DFT results

orthorhombic NaMgAsO₄ [Pnma, No. 62] | DFT (r2SCAN) | convex hull distance ΔE_hull: 0.0 meV per atom | crystal binding energy relative to isolated atoms: 4.56 eV per atom | volumetric mass density: 3.70 g/cm3